Computed values

At the GGA-PBE level, the (010) surface plane of Pt3Ge (space group C2/m) (11.7 Å thick film) shows a calculated Eg of 0.00 eV.